Simulation summary

Q: What does r²SCAN give for ordered Ga<sub>0.2</sub>Al<sub>0.8</sub> (#139)?
A: The resistivity times mean free path along worst axis is 6.06 ×10⁻¹⁶ Ω m².

Task: estimate the r²SCAN result for Mg<sub>2</sub>PdGa<sub>3</sub> (#25).
Answer: shear modulus 22.7 GPa, Young's modulus 61.4 GPa, Poisson ratio 0.35, density 5.79 g/cm³, hydrostatic bulk modulus 58.8 GPa and universal anisotropy index 4.3

Q: What does r²SCAN give for Ni<sub>4</sub>IrCu<sub>3</sub> (#13)?
A: The magnetisation is 0.39 T and the spin polarisation at Fermi level is -55 %.

Q: What does HSE06 give for GaCrTe<sub>3</sub> (#62)?
A: The computed band gap is 0.72 eV.

Task: estimate the r²SCAN result for Fe<sub>15</sub>ZnAl<sub>4</sub> (#123).
Answer: states at the Fermi level per eV per atom of its element (Fe 3d) 0.42, states at the Fermi level per eV per atom of its element (Zn 3d) 0.013 and states at the Fermi level per eV per atom of its element (Al 3p) 0.26

Q: What does r2SCAN shifted to the HSE06 gap give for Sr<sub>2</sub>CuNpO<sub>6</sub> (#12)?
A: The refractive index at 589 nm (perpendicular to the bc plane) is 2.14, the refractive index at 589 nm (along b) is 2.26 and the refractive index at 589 nm (along c) is 2.31.

Task: estimate the r²SCAN result for Sr3W2N6 (I4/mmm).
Answer: interband ε2 (0.5 eV) 0.10, interband ε2 (0.75 eV) 0.08, interband ε2 (1 eV) 0.44, interband ε2 (1.25 eV) 2.5, interband ε2 (1.5 eV) 3.2 and interband ε2 (2 eV) 3.5

Q: What does r²SCAN give for CaIrZnGa (#12)?
A: The plasma frequency is 3.56 eV, the rms Fermi velocity is 4.97 ×10⁵ m/s, the resistivity times mean free path is 20.8 ×10⁻¹⁶ Ω m², the lowest plasma frequency is 2.31 eV, the highest plasma frequency is 4.31 eV and the resistivity times mean free path along best axis is 14.9 ×10⁻¹⁶ Ω m².